First-principles data

| Crystal | Case | Theory | Remark | Excess stress per face along the cell's 6.93 Å edge (positive if tensile) [N/m] | Excess stress per face perpendicular to the cell's 6.93 Å edge (positive if tensile) [N/m] | Magnitude of the shear excess stress per face along the cell's 6.93 Å edge [N/m] |
|---|---|---|---|---|---|---|
| Pbcn HfO2 (111) slab in vacuum (5 cation layers) | ε∥ = -3% (biaxial), both faces clean, (hkl) in the 4.9 × 5.7 × 5.2 Å setting | r²SCAN+rVV10 | not checked against measurements; the film left that phase as it relaxed, and what it became depends on the search | 6.20 | 6.54 | 3.91 |